Q: What does HSE12s give for LaIrZn [Imma, orthorhombic]?
A: The calculated VBM–CBM gap is 0.00 eV.

Q: What does HSE06 give for a (100) slab of YRh2B2C [I4/mmm, tetragonal] (3.7 Å film)?
A: The calculated VBM–CBM gap is 0.00 eV.

Task: estimate the PBEsol result for AgCo4MnTe7Se [R3m, rhombohedral].
Answer: calculated VBM–CBM gap 0.00 eV

Q: What does HISS give for a (001) slab of Ta3WRu2 [Imma, orthorhombic] (20.1 Å film)?
A: The calculated VBM–CBM gap is 0.00 eV.